compound	space group	method	electronic density of states near the Fermi level (within about 0.4 eV) [states/eV per atom]
LiFe$_{2}$ZnAs$_{2}$	Pmma, orthorhombic	GGA-PBEsol	0.593